Simulation summary

Formula	Symmetry	System	Functional	Remark	Result
amorphous HfO₂ with 6.7×10¹⁴ OH/cm²	-	reaction [C2H3O2]* + Hf(NEtMe)4 → NEtMe* + [C2H3O2]Hf(NEtMe)3* (Hf(NEtMe)4 = tetrakis(ethylmethylamido)hafnium) at a full inhibitor layer of acetic acid (bound by AcOH + OH* → C2H3O2* + H2O; 6.7 per nm²), less one molecule per cell,, 1.19 nm² cell	optB88-vdW//r2SCAN+rVV10	not checked against measurements; an unconfirmed saddle; one patch of a glass that a learned potential made	transition-state energy relative to the separated reactants 0.70 eV
bare Ge(100), with buckled dimers (p(2×2))	-	surface Ge atom (bonded to 3 Ge, and to Si of the adsorbate; 0.4 Å below the adsorbate-free surface's top heavy atom) beside reacted SiH2Cl2 (split into ClH2Si (on Ge) and Cl (on Ge)), coverage 0.78 per nm²	r2SCAN+rVV10	other products may be lower	d_min(Ge–Ge) 2.45 Å; d_max(Ge–Ge) 2.50 Å; Ge(surface)-Si(adsorbate) bond distance 2.37 Å
CaCu₄P₂	P4₂/mnm	r2SCAN structure	DFT-HSE06	-	(ρ₀λ)_a, constant mean free path 50.8 ×10⁻¹⁶ Ω m²; ρλ along the c axis at constant λ 23.8 ×10⁻¹⁶ Ω m²; resistivity times electron mean free path (same λ for all states, from the directional mean of the conductivity) 36.8 ×10⁻¹⁶ Ω m²
Ru(0001) with one hcp-bound O atom per four top-layer Ru atoms (2×2 periodicity)	-	C atom (bonded to H and 2 O) of intact adsorbed HCOOH, coverage 0.99 per nm²	RPBE ΔSCF on r2SCAN+rVV10 geometries	not checked against measurements	shift in carbon 1s binding energy, after addition of the substrate's work function before adsorption, from that of carbon bonded to H and 2 O in HCOOH vapour -3.14 eV
Hf(NEtMe)4 adsorbed on Si(100)-(2×1), with one NH2 and one H on each dimer, and every NH2 on the same side of the row	-	coverage 0.42 per nm², intact	r2SCAN+rVV10	-	deformation energy of the substrate 0.20 eV; adsorbate preparation energy 0.64 eV; interaction energy of the deformed adsorbate and surface -1.76 eV; nonlocal dispersion component of E_ads -0.72 eV
α-cristobalite SiO₂(101) surface with 4.9 single silanol groups per nm²	-	band of the symmetric C-H stretch of CH3 bonded to C (6 modes per cell) at the reacting site after the step O-H* + Mo(NtBu)2(NMe2)2 → O-Mo(NtBu)2(NMe2)* + HNMe2, 1.6 nm² cell	DFT-PBEsol	such values missed their lab check in r2SCAN+rVV10; the product may have lower forms	intensity-weighted band center in the harmonic approximation 2951 cm^-1
gas-phase DI channel e⁻ + PbOF → 2e⁻ + PbF⁺ + O	-	-	CCSD(T)//ωB97X-D3(BJ)	not checked against measurements	thermochemical threshold at 0 K 10.17 eV
Mg and Ti co-doped wurtzite Al₀.₇₅Sc₀.₂₅N (8.33% and 8.33% of cation sites, respectively)	-	stress-free, one quasi-random Al28Sc12Ti4Mg4N48 cell	DFT-HSE06	-	c-axis longitudinal speed of sound under open-circuit conditions 8.65 km s⁻¹
amorphous InGaZnO4 (cooled at 270 K/ps)	-	Zn atom (bonded to 4 O at 1.94 to 2.10 Å), defect-free, quenched sample 3	LAK on r2SCAN geometries	such values missed their lab check; a learned potential made the glass	⁶⁷Zn quadrupolar coupling constant C_Q 25.6 MHz
CH3Br adsorbed on Al-terminated γ-TiAl(110)	-	-	detailed balance with unit sticking on r2SCAN+rVV10//rev-vdW-DF2	the same calculation in rev-vdW-DF2 missed its lab check on binding energies; the slab's lower magnetic state isn't used	log10 of the desorption rate constant in s⁻¹ at 200 °C 11.0; log10 of the desorption rate constant in s⁻¹ at 300 °C 11.5; log10 of the desorption rate constant in s⁻¹ at 400 °C 11.8
extra Mg atom in organosilicate low-k glass (SiCOH) with one methyl group bonded to each Si	-	charge +2, Fermi level at mid-gap, mean over cells' lowest sites	r2SCAN+rVV10 on r2SCAN geometries	not checked against measurements; the glass is a bond-switching model	incorporation energy with respect to bulk Mg 0.65 eV; solution energy relative to an isolated Mg atom -1.17 eV
OH⁻ formation from gaseous MgBr(OH) by electron-induced ion-pair dissociation, leaving MgBr⁺	-	-	PBE0-D3(BJ)//ωB97X-D3(BJ)	not checked against measurements	thermochemical threshold at 0 K 10.49 eV
TiB₂	P6/mmm	vacancy-mediated ruthenium diffusion, on Ti's site, paired with a vacancy of Ti, rich limits set by the pure elements or spontaneous vacancies, ignoring other compounds	optB86b-vdW on r2SCAN geometries	the same calculation in r2SCAN missed its lab check; may not be converged with the cell's size; diffusion in real samples may be far faster	E_a for diffusion, equilibrium c_v, Ti-rich 10.20 eV; E_a for diffusion, equilibrium c_v, B-rich 6.91 eV
gaseous NH2I⁺	-	doublet, cation of: iodoamine	ωB97X-D3(BJ)	-	centre-to-ligand N–H distance 1.015 Å; N–I interatomic distance 1.909 Å; bond angle ∠(H–N–H) 118 °; H-N-I bond angle 121 °
reaction Co(acac)2(g) + 2 SiH3CH3(g) → CoSi2(s) + 2 C2H4(g) + 2 C2H2(g) + 4 CO(g) + 7 H2(g)	-	acac: acetylacetonate	rev-vdW-DF2	this method missed its lab check, putting depositions too far uphill	reaction energy (electronic) 11.06 eV; Δ_rG at 200 °C, p_i = 1 bar for every gas 1.68 eV; Δ_rG at 300 °C, p_i = 1 bar for every gas 0.04 eV; Δ_rG at 400 °C, p_i = 1 bar for every gas -1.62 eV
IrF₆/H₂ thermal ALD process for Ir on Ir(211)	-	doses: 10 Pa for 2 s then 100 Pa for 10 s, with 5 s purges	a mean-field microkinetic model on r2SCAN+rVV10//rev-vdW-DF2 (worse than guessing on published processes)	this model missed its lab check; every site acts as a step edge in the model; self-limited growth; may be a numerical spike	net per-cycle Ir growth at 300 °C 0.91 atoms/nm²